Calculated properties

Formula & Case & Method & Wiberg bond order from Bi to the ligand's alcohol O & Wiberg bond order from Bi to the ligand's phosphoryl O & Lowest Wiberg bond order from Bi to water & Highest Wiberg bond order from Bi to water \\
\hline
water-solvated [Bi(C2H5O7P2)(H2O)4] complex & roughly pentagonal bipyramidal, singlet, ligand bound by 1 alcohol O and 2 phosphoryl O, protonated at phosphoryl O ×2; ligand, in any protonation state: 1-hydroxyethane-1,1-diphosphonate & ωB97M-V/SMD//B3LYP-D4 with no outer waters & 0.56 & 0.35 & 0.14 & 0.20 \\